crystal  case  functional  remark  result
amorphous InGaZnO_x (In/Ga/Zn molar ratio 2/1/2)  In atom (bonded to 5 O; to 6 O without the defect; 3.75 Å from the defect) at an O vacancy holding two H (charge 0; as two H on metals; the missing O was bonded to 2 In, 1 Ga and 1 Zn; nearest metals Zn at 1.9 Å, In at 2.2 Å, Ga at 2.3 Å, In at 2.6 Å and Zn at 3.1 Å)  LAK on r2SCAN geometries  such values missed their lab check, which had only other elements; a learned potential made the glass; includes a lasting rearrangement of the glass  C_Q (e²qQ/h) of ¹¹⁵In -334 MHz
InGaZnO₄ (amorphous, low density, 4.75 g/cm³)  In atom (bonded to 5 O; 3.93 Å from the defect) at interstitial H (charge -1; as H on metal; nearest metals Ga at 1.6 Å, In at 2.9 Å, Zn at 2.9 Å, In at 3.1 Å and Zn at 3.1 Å)  HSE06 on r2SCAN geometries  such values missed their lab check, which had only other elements; a learned potential made the glass; the structure isn't a minimum in HSE06; usually not the lowest form at this charge; includes a lasting rearrangement of the glass  C_Q (e²qQ/h) of ¹¹⁵In -172 MHz
amorphous InGaZnO_x (In/Ga/Zn molar ratio 2/1/1)  In atom (bonded to 5 O; to 6 O without the defect; 2.45 Å from the defect) at an O vacancy (charge +2; the missing O was bonded to 2 In and 1 Zn; nearest metals In at 2.5 Å, In at 2.5 Å, Zn at 2.6 Å, Ga at 2.7 Å and Ga at 3.4 Å)  r2SCAN  such values missed their lab check, which had only other elements; a learned potential made the glass; the sign means little, as η is near 1  C_Q (e²qQ/h) of ¹¹⁵In -286 MHz; asymmetry parameter of the nuclear quadrupole interaction 0.99
amorphous indium zinc oxide with an atomic In:Zn ratio of 1:1  In atom (neighbours O at 2.12, 2.13, 2.15, 2.20 and 2.23 Å; nearest metal Zn at 3.11 Å; 3.04 Å from the defect) at interstitial H (charge +1; as a hydroxyl; nearest metals In at 2.6 Å, Zn at 2.6 Å, In at 2.7 Å, In at 2.9 Å and In at 3.0 Å)  LAK on r2SCAN geometries  such values missed their lab check, which had only other elements; a learned potential made the glass; includes a lasting rearrangement of the glass  C_Q (e²qQ/h) of ¹¹⁵In 318 MHz; asymmetry parameter of the nuclear quadrupole interaction 0.20
amorphous InGaZnO_x (In/Ga/Zn molar ratio 5/1/6)  In atom (with a share of the trapped electrons; neighbours O at 2.09, 2.17, 2.19 and 2.38 Å; nearest metal In at 2.78 Å; 2.77 Å from the defect) at interstitial H (charge -1; as a hydroxyl; nearest metals Zn at 2.4 Å, In at 2.6 Å, In at 2.8 Å, In at 2.9 Å and In at 3.1 Å)  r2SCAN  such values missed their lab check, which had only other elements; a learned potential made the glass; metals trap two of the electrons, and in HSE06 such forms are almost never as stable as charge +1; includes a lasting rearrangement of the glass  C_Q (e²qQ/h) of ¹¹⁵In -264 MHz; asymmetry parameter of the nuclear quadrupole interaction 0.44
amorphous InGaZnO_x (In/Ga/Zn molar ratio 1/1/4)  In atom (bonded to 6 O; 3.87 Å from the defect) at an O vacancy (charge 0; the missing O was bonded to 1 In and 3 Zn; nearest metals Zn at 1.5 Å, Zn at 1.7 Å, In at 1.9 Å, Zn at 2.5 Å and Zn at 3.6 Å)  HSE06 on r2SCAN geometries  such values missed their lab check, which had only other elements; a learned potential made the glass  C_Q (e²qQ/h) of ¹¹⁵In 108 MHz
amorphous In-Ga-Zn oxide (In:Ga:Zn = 5:1:3)  In atom (bonded to 5 O and 1 H; to 5 O without the defect; 2.27 Å from the defect) at interstitial H (charge -1; as H on metal; nearest metals In at 1.8 Å, Zn at 1.9 Å, In at 2.3 Å, Ga at 2.5 Å and Zn at 3.4 Å)  HSE06 on r2SCAN geometries  such values missed their lab check, which had only other elements; a learned potential made the glass; usually not the lowest form at this charge  C_Q (e²qQ/h) of ¹¹⁵In -132 MHz
In₂O₃ (amorphous)  In atom (bonded to 5 O; 2.53 Å from the defect) at interstitial H (charge +1; as a hydroxyl; nearest metals In at 2.5 Å, In at 2.6 Å, In at 2.9 Å, In at 3.1 Å and In at 3.3 Å)  r2SCAN  such values missed their lab check, which had only other elements; a learned potential made the glass; the structure isn't a minimum in HSE06  C_Q (e²qQ/h) of ¹¹⁵In 336 MHz; asymmetry parameter of the nuclear quadrupole interaction 0.79